Calculated properties

Formula & Symmetry & Case & Theory & Remark & Result & observed \\
\hline
SnGe3Se4 & Pm & - & HSE06@PBE & - & computed maximum gap around the Fermi energy 1.040 eV; computed ε(lowest unoccupied) − ε(highest occupied) 1.040 eV & - \\
Cd2SnO4 & Pbam & - & HSE06@PBE & - & computed maximum gap around the Fermi energy 1.811 eV; computed ε(lowest unoccupied) − ε(highest occupied) 1.811 eV & - \\
ordered Ge$_{0.125}$Si$_{0.875}$ & Amm2 & neutral native silicon interstitial (Si$_{\mathrm{i}}$), supercell size: 32 atoms & r2SCAN & - & computed maximum gap around the Fermi energy 0.610 eV; computed ε(lowest unoccupied) − ε(highest occupied) 0.000 eV & - \\
GeSi$_2$N$_4$ & I$\bar{4}$2d & boron substituting for silicon (B$_{\mathrm{Si}}$), 1 in every 8 substituted & PBEsol & - & computed maximum gap around the Fermi energy 3.131 eV; computed ε(lowest unoccupied) − ε(highest occupied) 0.000 eV & - \\
α-cristobalite-like CO$_2$ & - & antimony substituting for carbon (Sb$_{\mathrm{C}}$), doped with 12.5% antimony & LAK & - & computed maximum gap around the Fermi energy 2.662 eV; computed ε(lowest unoccupied) − ε(highest occupied) 1.164 eV & - \\
BaThBr$_6$ & Pmma & scandium substituting for thorium (Sc$_{\mathrm{Th}}$), 1 in every 4 substituted & HSE06 & - & computed maximum gap around the Fermi energy 3.085 eV; net spin magnetic moment per cell 1 μB; maximum local spin moment 0.120 μB & - \\
ordered InGa$_{0.5}$Al$_{0.5}$O$_3$ & P$\bar{6}$m2 & - & vdW-DF-C09 & - & computed maximum gap around the Fermi energy 1.472 eV; computed ε(lowest unoccupied) − ε(highest occupied) 1.472 eV & - \\
ordered Ga$_{0.75}$Al$_{0.25}$P & P1 & silicon substituting for phosphorus (Si$_{\mathrm{P}}$) (site 4 of 4), 1 in every 16 substituted & PBEsol+D3(BJ) & - & computed maximum gap around the Fermi energy 1.303 eV; computed ε(lowest unoccupied) − ε(highest occupied) 0.000 eV & - \\
Al$_2$B$_3$N$_5$ & Cm & neutral vacant aluminum site (Va$_{\mathrm{Al}}$) (site 2 of 2), supercell size: 30 atoms & PBE & doubtful: the moment doesn't fit the electron count, so bands are partly filled on this k-mesh & computed maximum gap around the Fermi energy 3.179 eV; computed ε(lowest unoccupied) − ε(highest occupied) 0.000 eV & - \\
zeta-Nb$_2$O$_5$ & - & phosphorus substituting for oxygen (P$_{\mathrm{O}}$) (next to 1 Nb), 1 in every 20 substituted & revTPSS & - & computed maximum gap around the Fermi energy 1.041 eV; computed ε(lowest unoccupied) − ε(highest occupied) 0.000 eV & undoped Nb2O5 (amorphous): band gap = 3.4 eV \\
ordered AlP$_{0.5}$As$_{0.5}$ & R3m & - & r2SCAN & - & computed maximum gap around the Fermi energy 1.742 eV; computed ε(lowest unoccupied) − ε(highest occupied) 1.742 eV & - \\
ordered Sn$_{0.25}$Ge$_{0.125}$Si$_{0.625}$ & P$\bar{4}$2m & neutral tin on the germanium site (Sn$_{\mathrm{Ge}}$), supercell size: 32 atoms & r2SCAN & - & computed maximum gap around the Fermi energy 0.585 eV; computed ε(lowest unoccupied) − ε(highest occupied) 0.585 eV & - \\